Simulation summary

r2SCAN, from the optical spectrum gives ZrSiSe (space group P4/nmm) an ωp,intra of 2.18 eV.
r2SCAN+rVV10 predicts that ruthenium triiodide (space group No. 59) has an E_f of -0.14 eV/atom. As measured, RuI3 (phase not stated) has a formation enthalpy of -65.7 kJ/mol (298 K).